Calculated properties

Formula & Space group & Theory & Result \\
\hline
tetragonal YRu$_{2}$Ge$_{2}$ & I4/mmm, #139 & DFT-PBE & enthalpy of formation -0.6 eV atom⁻¹ \\
trigonal Ta$_{2}$S$_{4}$I & P3m1, #156 & r2SCAN+rVV10 & D$_{calc}$ 6.66 g/cm^3; E$_{hull}$ (compound itself excluded from the hull) 53 meV atom⁻¹; energy of cohesion 5.33 eV atom⁻¹ \\
monoclinic NaUOsO$_{6}$ & Cm, #8 & DFT-r2SCAN & largest atomic magnetic moment 1.18 Bohr magnetons; saturation magnetization 0.00 T; energy by which FM order is favored over the best competing order -98 meV per magnetic atom \\
Mn2Co4GeSi & P4/mmm & DFT-PBE & enthalpy of formation -0.3 eV atom⁻¹ \\